Computed values

With r2SCAN ΔSCF on r2SCAN+rVV10 geometries, we obtain for a surface Ni atom (bonded to 5 Si, and to Al of the adsorbate; 0.2 Å below the adsorbate-free surface's top heavy atom) beside intact adsorbed AlMe2(OiPr) on pristine NiSi(010) in the Pnma setting with b as the smallest lattice parameter (areal coverage of 0.44 per square nanometer) (remark: its lab check passed, but had no case like this; the thin slab distorts; the surface is metastable, as it has a lower form; its calibration, in a metal, may not carry over; at best metastable, as a reacted form is lower) a binding energy of the Ni 2p3/2 photoemission line (zero at the Fermi level, calibrated using one measured line) of 853.48 eV.